DFT results

A 2D sheet of BiSb₃Se₂Te₄ (+1% equibiaxial in-plane strain) was studied in HSE06@PBE, where its E_vac − E_CBM equals 4.4 eV. A 2D sheet of Sc₂PCl₂I (+3% equibiaxial in-plane strain) was studied in PBE, where its E_vac − E_CBM equals 3.6 eV. Within LDA, a 2D sheet of ZnO is found to have an E_vac − E_CBM of 4.1 eV. Within PBEsol, a sheet of ZrSSe (remark: doubtful) is found to have an E_vac − E_CBM of 5.2 eV.